Simulation summary

According to DFT-HSE06, a substitutional Au impurity in Ge-I (lowest formation energy configuration for each q) (remark: the spin is unsure; a charge isn't stable at this strain) has a defect level (+1/0) above E_v with -2% biaxial strain in the (001) plane, in the energetically preferred orientation of 0.297 eV and a defect level (+1/0) above E_v with +2% biaxial strain in the (001) plane, in the energetically preferred orientation of 0.014 eV.
At the DFT-HSE06 level, a Ga-on-As antisite defect complexed with a Si atom occupying an As lattice site in zinc-blende GaAs (F-43m, cubic) (lowest formation energy configuration for each q) (remark: the spin is unsure; it may have changed its form) shows a defect level (0/-1) above E_v with -2% biaxial strain in the (001) plane, in the energetically preferred orientation of 0.311 eV.